First-principles data

When the gas-phase dissociative ionization e⁻ + CH2=CHCN → C2H3⁺ + CN + 2 e⁻ (parent molecule: acrylonitrile) is calculated with CCSD(T)//ωB97X-D3(BJ), the 0 K thermochemical limit for the reaction is 14.23 eV. We ran PBE0-D3(BJ) on r2SCAN+rVV10 geometries on the reaction Si-H + HF → Si-F + H2 of one molecule with one Si-H bond in amorphous Si52N56H16 (a model of Si-rich SiN:H at 13 at.% H concentration) (one site selected as typical, initial bond length 1.48 Å, attacked Si linked to 1 H and 3 N, leaving-group H to 1 Si) (remark: the glass is a bond-switching model) and found that its calculated band gap at Γ of the host cell before the molecule is added is 4.08 eV, its calculated E_g (supercell, Γ, pre-reaction complex) is 4.08 eV, its calculated gamma-point energy gap of the simulation cell at the TS geometry is 4.07 eV and its calculated E_g(Γ) of the product cell is 4.08 eV. We ran r²SCAN on an O atom (bonded to 4 In; 3.69 Å from the defect) at interstitial H (charge +1; as a hydroxyl; nearest metals In at 2.6 Å, In at 2.6 Å, In at 2.6 Å, In at 3.1 Å and In at 3.5 Å) in amorphous In2O3 (remark: not checked against measurements; a learned potential made the glass; without the cell's charged background, about 0.2 eV higher per unit of positive charge; with the core hole its sign may differ) and found that its O 1s binding energy shift in the initial-state approximation, relative to the O mean in the pristine film is 0.06 eV and its O 1s binding energy shift in the initial-state approximation, relative to the same atom without the defect is 0.10 eV. We ran PBE0-D3(BJ) on the gas-phase reaction AlCl2(acac) → AlCl2 + acac (acac: acetylacetonato) (remark: not checked against measurements) and found that its bond dissociation energy at 298 K (as an enthalpy) is 569.2 kJ mol⁻¹ and its reaction entropy change at 298 K, 1 bar is 216 J/(mol K).